Simulation summary

formula	space group	system	method	remark	surface formation energy [J/m2]
Ti3Co2Cu3	P-62m	(10-10) surface, 16.8 Å film	SevenNet-l3i5 (machine-learned potential)	-	2.31
Ni7Cu3	C2/m, #12	(100)-oriented surface, 12.3 Å film	HSE	doubtful: it includes the strain energy of another functional's geometry	0.99
Ir2Rh	I4_1/amd, #141	(001)-oriented surface, 5.7 Å film	DFT-LDA	doubtful: it includes the strain energy of another functional's geometry	3.26
YRhAl4Ge2	R-3m, #166	(11-20)-oriented surface, 8.2 Å film	HSEsol	doubtful: it includes the strain energy of another functional's geometry	1.42
Mg3TaPd4	P4/mmm, #123	(110)-oriented surface, 4.1 Å film	HSE12s	doubtful: it includes the strain energy of another functional's geometry	1.44
WFe2Ni	I-4m2	(100) surface, 3.6 Å film	optB86b-vdW	doubtful: it includes the strain energy of another functional's geometry	3.31
Pt3Ni2Au	P4/mmm, #123	(110)-oriented surface, 7.7 Å film	EAM (force field)	-	2.06
Mg2La3Ag	P4/mmm, #123	(110)-oriented surface, 11.0 Å film	HSEsol	doubtful: it includes the strain energy of another functional's geometry	0.91
LaYCo2	Amm2	(010) surface, 4.0 Å film	HSE	doubtful: it includes the strain energy of another functional's geometry	0.31
Y2AuAg3	P4mm, #99	(110)-oriented surface, 5.2 Å film	PET-OMAD-S (machine-learned potential)	-	0.95
FrZnBi	P-6m2, #187	(11-20)-oriented surface, 7.0 Å film	PET-MAD-S 1.6 (machine-learned potential)	-	0.29
Sc3Pd2Cu	P4/mmm	(110) surface, 6.9 Å film	r2SCAN+D3(BJ)	-	1.67
RaO (radium oxide)	P6_3/mmc, #194	(11-20)-oriented surface, 7.8 Å film	HSE	-	0.35
Ti3RhPt2	P4/mmm, #123	(101)-oriented surface, 10.9 Å film	PET-OMAD-S (machine-learned potential)	-	2.28
CoPtCu	P4mm, #99	(110)-oriented surface, 5.7 Å film	SevenNet-0 (machine-learned potential)	-	1.95
Pd5Ag2	C2/c, #15	(001)-oriented surface, 7.1 Å film	GGA-PBEsol	-	1.81